crystal	space group	functional	remark	net magnetic moment [μB/atom]
Nb2TiInO6	P63/mcm, no. 193	DFT-r2SCAN	-	0.00
Sn2Ga2GeO3N4	P63/mmc, no. 194	DFT-r2SCAN	-	0.00
GaNaK2Sb2	Ibam, no. 72	r²SCAN+rVV10	-	0.00
TlOsPr4	F-43m, no. 216	DFT-r2SCAN	4f moments left out	0.00
LiB2C2	P-3m1	optB86b-vdW	-	0.00
Ti2ScB4C	R-3m, no. 166	DFT-r2SCAN	-	0.00
PtRh2Ba8	C2/m, no. 12	r²SCAN+rVV10	-	0.00
Li4H2Te3	P-3m1, no. 164	r²SCAN+D4	-	0.00
InPtLi2	F-43m, no. 216	DFT-PBEsol	-	0.00
AlCoB2O6	C2/c, no. 15	r²SCAN+U	-	0.00
IrAl2	Fm-3m	rev-vdW-DF2	-	0.00
Tm2W3O12	Pba2	r²SCANh	4f moments left out	0.00
Ti2PbSrO6	I4mm, no. 107	r²SCAN+rVV10	-	0.00
RuFe3O6	R3, no. 146	DFT-r2SCAN	-	0.40
Lu2PdSi3	Pmma	DFT-r2SCAN	-	0.00
AlSbO4	P21/c, no. 14	DFT-r2SCAN	-	0.00
Pr3Ge2Br	P-3m1	r²SCAN+rVV10	4f moments left out	0.00
Th2Pa2SnN4Te	P4/mmm	DFT-r2SCAN	-	0.00
BeZr2B3	P6/mmm, no. 191	DFT-r2SCAN	-	0.00
Sc19Zr8N26	Fm-3m	DFT-r2SCAN	-	0.00
HfCdN2	I-42d, no. 122	r²SCAN+rVV10	-	0.00
Be2GeSiP4	I-4	r²SCAN+rVV10	-	0.00
Tb2OBr3	C2/m, no. 12	r²SCAN+rVV10	4f moments left out	0.00
GaP3N6	P1, no. 1	DFT-r2SCAN	-	0.00
ordered CsHg0.75Zn0.25InTe3	C2/c, no. 15	DFT-r2SCAN	-	0.00
BeMg3S4	P-43m, no. 215	HSEsol	-	0.00
TaVO4	I41md	r²SCAN+U	-	0.00
AlTlF4	P4/mmm, no. 123	rev-vdW-DF2	-	0.00
Au4W2Ta3Mg3	P4/mmm, no. 123	DFT-r2SCAN	-	0.00
Tl6ZnCs6Ge6	R-3m, no. 166	DFT-r2SCAN	-	0.00
ZnGa6SiAs8	F-43m	DFT-r2SCAN	-	0.00
Y2ZnGe3	P6/mmm	DFT-r2SCAN	-	0.00